With r²SCAN, we obtain for Ti3PN2 (P6_3/mmc) an interband ε_2 at 3 eV of 6.6 and an interband ε_2 at 5 eV of 7.4.
Calculations on BaPd4SnP2 (P4/mmm) with r²SCAN yield an interband ε_2 at 0.5 eV of 20, an interband ε_2 at 0.75 eV of 25, an interband ε_2 at 1 eV of 23, an interband ε_2 at 1.25 eV of 22, an interband ε_2 at 1.5 eV of 27 and an interband ε_2 at 2 eV of 12.
Calculations on Cr3Rh2Ir3 (Immm) with r²SCAN yield an interband ε_2 at 0.5 eV of 130, an interband ε_2 at 0.75 eV of 87, an interband ε_2 at 1 eV of 64, an interband ε_2 at 1.25 eV of 50, an interband ε_2 at 1.5 eV of 41 and an interband ε_2 at 2 eV of 36.
Calculations on perovskite-type HoRh3B with r²SCAN yield an interband ε_2 at 0.5 eV of 18, an interband ε_2 at 0.75 eV of 13, an interband ε_2 at 1 eV of 12, an interband ε_2 at 1.25 eV of 17, an interband ε_2 at 1.5 eV of 15 and an interband ε_2 at 2 eV of 27.
With r²SCAN, we obtain for Ca7Rh20B14 (Fmmm) an interband ε_2 at 3 eV of 11 and an interband ε_2 at 5 eV of 7.2.
With r²SCAN, we obtain for Zr2IrPt (Pmc2_1) an interband ε_2 at 3 eV of 18 and an interband ε_2 at 5 eV of 13.
Calculations on Lu5Pb3 (P6_3/mcm) with r²SCAN yield an interband ε_2 at 3 eV of 16 and an interband ε_2 at 5 eV of 9.2.
With r²SCAN, we obtain for PtZn2 (Immm) an interband ε_2 at 3 eV of 9.5 and an interband ε_2 at 5 eV of 7.5.